Simulation summary

Q: What does ωB97M-V//ωB97X-D3(BJ) give for the gas-phase dissociation MoCp2Cl2 → MoCpCl2 + Cp (remark: not checked against measurements)?
A: The bond dissociation energy D_0 is 2.54 eV.